HSE06 gives a Si vacancy near the interface of SiO2 on 4H-SiC(1-100) (2.1 Å into the 4H-SiC from interface 2, at a site bonded to 4 C) (remark: one site in one model; one charge is only metastable; this method missed its lab check) a transition level above valence band of 4H-SiC (-2/-3) of 3.17 eV, a transition level below conduction band of 4H-SiC (-2/-3) of -0.04 eV, a transition level above valence band of amorphous SiO2 (-2/-3) of 5.67 eV and a transition level below conduction band of amorphous SiO2 (-2/-3) of 1.80 eV.